DFT results

Formula & Space group & System & Theory & Remark & Result \\
\hline
B$_3$ON$_2$F & Cc & - & r²SCAN+rVV10 & no self-trapped carrier was found & stabilisation energy of the self-trapped hole relative to the delocalised hole 0.00 eV \\
vacancy-ordered double perovskite rubidium hexaiodoplatinate & - & (3 3 1) facet & r2SCAN meta-GGA & perhaps lowered by a distortion & surface energy γ 0.09 J/m² \\